When a nanosheet of BiSbSe$_{2}$Te (+1% biaxial strain in its plane) is calculated with HSE06@PBE, the electron affinity is 4.8 eV.

When a nanosheet of Mo$_{2}$S$_{3}$Te is calculated with DFT (PBE) (remark: doubtful), the electron affinity is 3.6 eV.

We ran PBE0@PBE on a nanosheet of PtSSe$_{5}$Sn$_{2}$ (remark: doubtful) and found that its electron affinity is 4.2 eV.

We ran HSE06@PBE on a nanosheet of In$_{4}$SSe$_{3}$ (+1.6% biaxial strain in its plane) (remark: doubtful) and found that its electron affinity is 4.4 eV.

When a nanosheet of Mo$_{2}$SSe$_{3}$ is calculated with r2SCAN meta-GGA (remark: doubtful), the electron affinity is 4.3 eV.

We ran r2SCAN meta-GGA on a nanosheet of PtS$_{2}$Se$_{2}$Sn and found that its electron affinity is 4.8 eV.

We ran HSE06 hybrid DFT on a nanosheet of MoS$_{10}$Ti$_{2}$W$_{2}$ and found that its electron affinity is 6.0 eV.

We ran DFT-LDA on a sheet of BiSb3S6 and found that its electron affinity is 5.3 eV.

We ran DFT (PBEsol) on a nanosheet of SeTeW and found that its electron affinity is 3.4 eV.

We ran DFT (PBE) on a nanosheet of Br$_{6}$PbTi (+1.6% uniaxial strain along a shortest lattice vector) and found that its electron affinity is 5.1 eV.

We ran PW91+SOC on a nanosheet of molybdenum(VI) oxide and found that its electron affinity is 6.7 eV.

We ran HSE06 hybrid DFT on a nanosheet of SbScTe$_{3}$ (remark: doubtful: the k-points may have missed a band edge, or a crossing of bands) and found that its electron affinity is 3.2 eV.

When a nanosheet of BiSbTe$_{3}$ (+0.8% biaxial strain in its plane) is calculated with PBEsol+D3(BJ), the electron affinity is 4.3 eV.

We ran SCAN on a nanosheet of carbon (+4.8% uniaxial strain in its plane, at right angles to a shortest lattice vector, other dimensions held) and found that its electron affinity is 4.4 eV.

We ran DFT-LDA on a nanosheet of O$_{2}$S$_{3}$SeTiZr (+2% biaxial strain in its plane) (remark: doubtful) and found that its electron affinity is 4.8 eV.

We ran r2SCAN meta-GGA on a nanosheet of vanadium(III) oxybromide (-0.75% biaxial strain in its plane) and found that its electron affinity is 5.3 eV.

When a nanosheet of lead(II) chloride is calculated with r2SCAN meta-GGA, the electron affinity is 4.1 eV.

When a nanosheet of In$_{2}$SSe is calculated with DFT (PBE) (remark: doubtful), the electron affinity is 4.8 eV.

We ran LAK on a nanosheet of SSe$_{3}$Zr$_{2}$ and found that its electron affinity is 5.1 eV.

When a nanosheet of SSeSn (+1.2% uniaxial strain along a shortest lattice vector) is calculated with HSE06@PBE (remark: doubtful), the electron affinity is 5.3 eV.

When a sheet of WPCl (+4% biaxial strain in its plane) is calculated with HSE06@PBE (remark: doubtful), the electron affinity is 5.1 eV.

When a nanosheet of cadmium iodide is calculated with DFT (PBE), the electron affinity is 3.9 eV.

We ran PBE0@PBE on a sheet of SnZnS2 (remark: doubtful) and found that its electron affinity is 4.1 eV.

We ran HSE06 hybrid DFT on a nanosheet of Cd$_{2}$IP (remark: doubtful) and found that its electron affinity is 3.3 eV.

When a nanosheet of copper indium diselenide (on the lattice of CuInTe2) is calculated with DFT (PBEsol), the electron affinity is 4.7 eV.

When a nanosheet of Bi$_{2}$Se$_{2}$Te (+1.6% biaxial strain in its plane) is calculated with DFT (PBEsol), the electron affinity is 5.1 eV.

We ran RPBE on a nanosheet of MoTe$_{4}$W (+1% biaxial strain in its plane) and found that its electron affinity is 3.6 eV.

We ran DFT (PBEsol) on a nanosheet of GST124 (remark: doubtful) and found that its electron affinity is 4.7 eV.

We ran DFT (PBEsol) on a sheet of Tl2S and found that its electron affinity is 3.5 eV.

We ran PBE0@PBE on a nanosheet of Pt$_{3}$S$_{2}$Se$_{3}$Te and found that its electron affinity is 3.9 eV.

When a nanosheet of PtS$_{2}$Se$_{2}$Ti is calculated with r2SCAN meta-GGA (remark: doubtful), the electron affinity is 4.8 eV.

We ran HSE06@PBE on a nanosheet of arsenic selenide (-0.8% uniaxial strain along a shortest lattice vector) and found that its electron affinity is 3.5 eV.